- ZrIrSi (space group Pnma): PBEsol electronic density of states near the Fermi level (within about 0.4 eV) 0.531 states/eV per atom, Voigt–Reuss–Hill shear modulus 119.2 GPa, isotropic Young's modulus in the Voigt–Reuss–Hill (VRH) scheme 302.6 GPa, Poisson's ratio (Voigt–Reuss–Hill average) 0.269, polycrystalline P-wave velocity 5.875 km/s, vt (polycrystal) 3.302 km/s
- Ba2PbSi2O7 (space group I4/mmm), at 10 GPa: HSE06 calculated direct band gap 4.291 eV
- MnFe5GeGa (space group Amm2, No. 38), uniaxial [010] strain of +1.5%: HSE06 calculated bandgap energy 0.00 eV
- LiAgSn2Te2F2 (space group P-4m2): LDA E_f -1.11 eV/atom
- zinc metatitanate (space group Pnma, No. 62): GW (G₀W₀@HSE06) calculated bandgap energy 4.07 eV; vs experimental value: ZnTiO3 (R-3): band gap = 3.06 eV
- AlHf4C3 (space group P63/mmc, No. 194), +1% (11-20) biaxial strain, out-of-plane dimension fixed: r²SCAN calculated bandgap energy 0.00 eV
- MnFePdNi9 (space group P4mm): LDA electronic density of states near the Fermi level (within about 0.4 eV) 1.238 states/eV per atom, spin polarisation in the vicinity of the Fermi level -27.49 %, maximum spin magnetic moment on a single atom 2.913 μB
- YSc3BN5 (space group Imm2): r²SCAN mass per unit volume 4.300 g/cm³, average nearest-neighbour interatomic distance 2.036 Å, lattice parameter a 3.119 Å, b-axis length 4.389 Å, unit-cell parameter c 17.18 Å, average distance from the B site to its 6 nearest neighbors 2.262 Å
- Sn4O4TeS3 (space group I4mm, No. 107): r2SCAN+D3(BJ) cell volume per atom 17.0 Å^3/atom
- PdTeSe (space group P-3m1, No. 164): r2SCAN+D3(BJ) elastic constant C33 74.25 GPa, elastic constant C44 11.48 GPa, Poisson's ratio (Voigt–Reuss–Hill average) 0.358
- inverse spinel magnesium orthotitanate (space group Imma, No. 74), -1.5% biaxial strain parallel to (010): MACE-MPA-0 (machine-learned potential) cell volume per atom 10.8 Å^3/atom
- SC16 GaAs (space group Pa-3), +0.8% biaxial strain in the (001) plane: PBEsol calculated bandgap energy 0.00 eV; vs experimental value: unstrained GaAs (phase not stated): band gap = 1.43 eV (near room temperature)
- Ag3AsO3 (space group R3c), +1.5% biaxial strain in the (0001) plane: HSE06 calculated bandgap energy 2.94 eV
- Ga2Zn3CdAg2S8 (space group P1, No. 1): PBEsol hole eff. mass (directional harmonic avg.) 0.435 mₑ
- AgNi (space group Pmma, No. 51): r²SCAN net spin moment 0.28 μB per atom
- WPdS2Se2 (space group P-3m1, No. 164): LDA (remark: doubtful: it includes the strain energy of another functional's geometry) E_f -0.32 eV/atom
- VNa2S2F (space group C2/m, No. 12), shear strain of +1.12% between the [010] and [100] directions: optPBE-vdW electronic density of states near the Fermi level (within about 0.4 eV) 0.433 states/eV per atom, maximum spin magnetic moment on a single atom 1.519 μB
- PtTi2Se6 (space group C2/m, No. 12): HISS (remark: doubtful) calculated bandgap energy 0.50 eV
- indium fluoride (space group R-3c, No. 167), -1% biaxial strain parallel to (0001): PBEsol (remark: doubtful: the pseudopotential, basis or grid may have caused an error) energy difference ΔE with respect to the unstrained lattice 0.442 meV atom⁻¹, average in-plane stress (tensile positive) -0.149 GPa
- W2Nb5 (space group R-3m, No. 166): RPA@r2SCAN E_f -0.02 eV/atom
- hexagonal SrNiO3 (space group P63/mmc), at 3 GPa: r²SCAN effective mass of electrons 1.32 mₑ
- V2TiC2 (space group Immm, No. 71): PBEsol Debye temperature ΘD from the average sound velocity 788.3 K
- AlGa2As3 (space group Cm, No. 8): GFN1-xTB (tight binding) cell volume per atom 23.2 Å^3/atom
- NiAs-type SnIr, -1.5% biaxial strain parallel to (11-20): r²SCAN lattice parameter a 3.967 Å, unit-cell parameter c 5.558 Å, mass per unit volume 13.41 g/cm³, average nearest-neighbour interatomic distance 2.690 Å, d_min(Ir–first shell) 2.690 Å, longest Ir–X distance (X = first-shell neighbor) 2.779 Å; vs experimental value: unstrained SnIr (NiAs type (B8), P63/mmc): a = 3.99, c = 5.57 Å